Carbon in an interstitial position in 2H-AlN (q = +3, S = 1/2, approximately C_3v symmetry) was studied in DD-PBE0 on HSE06 geometries (remark: this charge is never the stable one; a lower, rearranged state exists), where its total net spin on aluminum atoms equals 0.11 electrons, its total net spin on carbon atoms equals 0.51 electrons and its total net spin on nitrogen atoms equals 0.38 electrons.
Within HSE, a nitrogen atom occupying an oxygen lattice site in θ-Al2O3 (space group #12) (0 charge state, spin-1/2, at the O site with 3 Al neighbors at an average distance of 1.79 Å, near-Cs symmetry) is found to have a total net spin on aluminum atoms of 0.01 electrons, a total net spin on nitrogen atoms of 0.85 electrons and a total net spin on oxygen atoms of 0.14 electrons.